* pristine Ge(100) in the p(2×2) buckled-dimer reconstruction after an uptake of 6.3 HF nm⁻², recoil ejection of HF from the surface, 0 K, 1.28 nm² cell, one trajectory, 1.415 eV kick of HF as one unit along the outward surface normal, not covalently bound, F outermost: r2SCAN molecular dynamics (remark: may be off, as the trajectory didn't conserve energy well) upward displacement of the HF after 136.3 fs 3.53 Å, upward displacement of the HF after 163.3 fs 4.02 Å, upward displacement of the HF after 191.8 fs 4.52 Å
* (415̄3) twin-plane boundary in WC-type WC: PBEsol + SOC + Landauer transport (remark: the same calculation in r2SCAN missed its lab check on pure metals' clean boundaries) specific resistance 6.08 fΩ m², mean reflection coefficient for electrons 62.8 %, ballistic Landauer conductance per unit area 0.1034 ×10¹⁵ S/m²
* monoclinic ZrO₂, Be atom occupying a Zr lattice site, charge 0, atom: O with 1 O at 1.48 Å and 1 Zr at 2.15 Å, 1.9 Å from the defect: PBEsol ΔSCF on r2SCAN geometries (remark: such values missed their lab check; metastable, as the same atoms form a lower defect) ΔEB(O 1s) relative to the same site in the perfect lattice 1.52 eV, O 1s core-level shift with respect to the site-averaged pristine bulk value 1.30 eV
* β-Si₃N₄(0001) functionalized with 6.0 OH and 6.0 NH per square nanometer, reaction O-H* + WF6 → O-WF5* + HF (first ligand exchange), 1.50 nm² surface cell: HSE06-D3(BJ)//r2SCAN+rVV10 (remark: not checked against measurements) reaction energy from separated reactants to separated products -0.27 eV, ΔE_rxn (separated reactants → separated products, best site found) -0.34 eV, ΔE (separated reactants → adsorbed products, before desorption) -0.34 eV, volatile by-product desorption energy 0.07 eV